DFT results

MACE-MPA-0 (machine-learned potential) gives Ni2In2SnSb [P-4m2] a frequency of the lowest Γ-point optical mode (negative values denote imaginary frequencies) of 63.79 1/cm. r2SCAN meta-GGA gives AgInTe2O8 [C2/m] (+3% biaxial strain in the (001) plane) (remark: doubtful: it relaxed to a cell whose proportions differ from the given one's by over 8%; without LO-TO splitting) a highest-frequency Γ mode without LO–TO splitting of 831 1/cm.